Computed values

Calculations on gallium-site chromium in zinc-blende GaAs (No. 216) (charge 0, spin 3/2, about C3v symmetry, nucleus: As with 4 Ga at 2.45 to 2.46 Å, 6.18 Å from the atom with the most spin, mean of 6 alike) with r2SCAN on HSE06 geometries (remark: rough, as it's sensitive to the k-mesh) yield a ⁷⁵As NQCC of -9.15 MHz.